First-principles data

compound; symmetry; theory; result
Tl2Cu2Hf3Se8; No. 12; r2SCAN+rVV10; electron effective mass 0.63 m_e
Ce4Fe3B6; No. 166; r2SCAN meta-GGA; "mean Bader basin volume V_Bader of Ce 20.6 Å3; mean Bader basin volume V_Bader of Fe 16.3 Å3; mean Bader basin volume V_Bader of B 8.0 Å3"
Ca3Y2UAs6; No. 12; r2SCAN shifted to the HSE06 gap + spin-orbit coupling; "calculated absorption threshold measured from the band-gap energy 0.04 eV; E_onset (direct absorption, α = 10/μm) 1.64 eV; α at 589 nm (direct transitions only) 32 per μm; theoretical maximum power conversion efficiency of a 0.5 μm thick solar cell from direct absorption 31.8 %"
Sc2Mg2Ti; I4/mmm; r2SCAN meta-GGA; "400–700 nm absorption cross section per volume of a sphere in water in the small-particle limit 17 μm²/μm³; 700–1350 nm absorption cross section per volume of a sphere in water in the small-particle limit 4.2 μm²/μm³"
Sc4Co3Zn; No. 123; r2SCAN meta-GGA; "normalized volume derivative of the magnetic moment, (V/M)(dM/dV) 1.73; bulk modulus of elasticity 92.6 GPa"
Mg3Au6In; No. 11; r2SCAN meta-GGA; "Au 5d orbital occupancy per atom 9.8; occupied Au 5d band centre relative to EF -4.87 eV; In 5s orbital occupancy per atom 1.4; occupied In 5s band centre relative to EF -6.04 eV; In 5p orbital occupancy per atom 2.7; occupied In 5p band centre relative to EF -3.95 eV"
C19H20INO3; No. 1; r2SCAN+rVV10; "effective electron mass at 5° to the a direction 0.73 m_e; electron effective mass at 8° from the normal to the ac plane 15 m_e; electron effective mass at 6° from the c axis 33 m_e"
Sc2ZrCu4Ge4; No. 71; r2SCAN meta-GGA; calculated E_gap 0.00 eV
BaCdSn2F8; P2/m; r2SCAN+rVV10; "Sn-site Vzz -20.3 ×10²¹ V/m²; quadrupole asymmetry parameter for tin 0.06"
ScCuZn; No. 189; r2SCAN meta-GGA; "lightness (L*) 81; redness (a*) -8; CIELAB b* 7; metric chroma C*ab 10"
SrFe3Cr9O19; No. 194; HSE06 hybrid DFT; "max abs(m) in Fe atomic spheres 3.83 μB; max abs(m) in Cr atomic spheres 2.44 μB; max abs(m) in O atomic spheres 0.16 μB"
SrPtGe3; I4mm; r2SCAN meta-GGA; "ε″ (interband, 3 eV) 18; ε″ (interband, 5 eV) 7.6"
ZnInGaSe4; No. 82; r2SCAN+rVV10; "mh (∥ ab) 0.61 m_e; hole effective mass along the c axis 0.82 m_e"
Zr4AuC2; No. 63; r2SCAN meta-GGA; "real part of the relative permittivity at 633 nm 0.93; ε2 at 633 nm 11"
Y6Cu5Au; Cmmm; r2SCAN meta-GGA; "reflectance at a wavelength of 450 nm 33 %; reflectance at a wavelength of 550 nm 37 %; reflectance at a wavelength of 633 nm 51 %; reflectance at a wavelength of 650 nm 56 %"
Ni3Rh2Ga8; No. 65; r2SCAN meta-GGA; "lightness (L*) 77; redness (a*) 5; CIELAB b* 8; metric chroma C*ab 9"
PtAgZn4; No. 12; r2SCAN meta-GGA; "C44 48.2 GPa; C55 41.2 GPa; C66 46.9 GPa; C15 -18.8 GPa; C25 -6.6 GPa; C35 32.6 GPa"
V6SnSi; Pm-3; r2SCAN meta-GGA; vanadium site moment 0.17 μB
NaAuIn2; No. 63; r2SCAN meta-GGA; "hyperbolic window width 0.00 eV; mean interband ε″ (800–2500 nm) 37"
V6WGe; No. 200; r2SCAN meta-GGA; "Fermi-level DOS projected onto V 3d orbitals (per eV per V atom) 0.75; Fermi-level DOS projected onto W 5d orbitals (per eV per W atom) 0.50; Fermi-level DOS projected onto Ge 4s orbitals (per eV per Ge atom) 0.009; Fermi-level DOS projected onto Ge 4p orbitals (per eV per Ge atom) 0.043"
AgMgI3; No. 162; r2SCAN+rVV10; "convex hull distance ΔE_hull 29 meV/atom; cohesive energy (E_coh) 2.68 eV per atom; mass per unit volume 5.07 g/cm3; ΔHf (incl. SOC) -0.796 eV per atom"
SrGaAs; No. 62; r2SCAN+rVV10; "ε″ (interband, 0.5 eV) 19; ε″ (interband, 0.75 eV) 12; ε″ (interband, 1 eV) 6.0; ε″ (interband, 1.25 eV) 4.3; ε″ (interband, 1.5 eV) 5.0; ε″ (interband, 2 eV) 14"
Ba8Pd3Pt2; No. 12; r2SCAN meta-GGA; bulk modulus K 19 GPa
Ca2AuSb; No. 123; r2SCAN+rVV10; "average Ca Bader charge 1.39 e; average Au Bader charge -1.29 e; average Sb Bader charge -1.50 e"
LaPdAuSn2; No. 11; r2SCAN meta-GGA; worst-axis ρ0λ 27.6 ×10⁻¹⁶ Ω m²
Y3Pd4; No. 148; r2SCAN meta-GGA; "ε″ (interband, 0.5 eV) 71; ε″ (interband, 0.75 eV) 54; ε″ (interband, 1 eV) 44; ε″ (interband, 1.25 eV) 30; ε″ (interband, 1.5 eV) 20; ε″ (interband, 2 eV) 12"
NdAsO4; No. 14; r2SCAN meta-GGA; VB1–VB2 splitting 0.00 eV
TlCdVBr6; C2; r2SCAN+U+rVV10; "calculated direct band gap 1.29 eV; calculated fundamental gap including spin–orbit effects 1.14 eV"
C12H9BrN4O; P-1; r2SCAN+rVV10; calculated E_gap 2.33 eV
V5PdPt4; P4/mmm; r2SCAN meta-GGA; "V 3d orbital occupancy per atom 3.9; occupied V 3d band centre relative to EF -1.84 eV; Pd 4d orbital occupancy per atom 9.2; occupied Pd 4d band centre relative to EF -3.86 eV; Pt 5d orbital occupancy per atom 8.8; occupied Pt 5d band centre relative to EF -4.40 eV"
YAuZnIn; No. 216; r2SCAN meta-GGA; "real part of the relative permittivity at 633 nm -15; ε2 at 633 nm 19"
FeCrO2Br2; No. 25; r2SCAN+U+rVV10 shifted to the HSE06 gap; "refractive index along the a axis at 589 nm 2.49; refractive index nb at 589 nm 2.22; refractive index n in the crystallographic c direction at λ = 589 nm 2.32"